| compound | case | theory | remark | result |
|---|---|---|---|---|
| amorphous phase of Hf₂Si₂O₅N₂ | reaction Si-O + H2 → Si-H + H-O of one molecule with one Si-O bond, at one 1.66 Å bond picked as typical, with the attacked Si bonded to 2 O and 2 N, and the leaving O to 1 Si and 2 Hf at angles of 92° and 97° to the bond, with the molecule beside it, before it reacts | r2SCAN+rVV10 | a learned potential made the glass | Si(attacked)–O(leaving) distance 1.66 Å; Si–H attack distance (target atom to the attacking atom of the molecule) 2.86 Å; r(attacking H···transferred H) 0.74 Å; internuclear distance r from the migrating H to the leaving-group O 2.02 Å |
| porous OSG (SiCOH) network of composition Si₂₇C₁₈O₄₅H₅₄ with three Si atoms for every two methyl groups | reaction Si-O + H2S → Si-SH + H-O of one molecule with one Si-O bond, in the product formed at one typical bond 1.62 Å long, which had 3 O and 1 C around the attacked silicon and 2 Si around the outgoing oxygen at 141° to the bond | r2SCAN+rVV10 | the glass is a bond-switching model | Si(attacked)–O(leaving) distance 3.51 Å; distance of the molecule's sulfur atom from the attacked silicon atom 2.12 Å; distance between the attacking molecule's sulfur and the transferring hydrogen 2.91 Å; internuclear distance r from the migrating H to the leaving-group O 0.97 Å |
| amorphous phase of Na₂Si₂O₅ | reaction Si-O + HF → Si-F + H-O of one molecule with one Si-O bond, in the reactant complex for cleavage of one typical Si–O bond (length 1.64 Å, Si–O–Si angle 130°, Si center bound to 4 O, departing O to 2 Si) | r2SCAN+rVV10 | a learned potential made the glass; other bonds change too | Si(attacked)–O(leaving) distance 1.64 Å; distance of the molecule's fluorine atom from the attacked silicon atom 2.84 Å; distance between the attacking molecule's fluorine and the transferring hydrogen 1.16 Å; internuclear distance r from the migrating H to the leaving-group O 3.40 Å |
| amorphous phase of HfSiO₄ | reaction Si-O + HBr → Si-Br + H-O of one molecule with one Si-O bond, at one 1.6 Å bond picked for a low transition state and for a low product, with the attacked Si bonded to 4 O, and the leaving O to 2 Si at an angle of 130° to the bond, with the molecule beside it, before it reacts | r2SCAN+rVV10 | a learned potential made the glass; other bonds change too | Si(attacked)–O(leaving) distance 1.60 Å; distance of the molecule's bromine atom from the attacked silicon atom 3.41 Å; distance between the attacking molecule's bromine and the transferring hydrogen 1.44 Å; internuclear distance r from the migrating H to the leaving-group O 2.67 Å |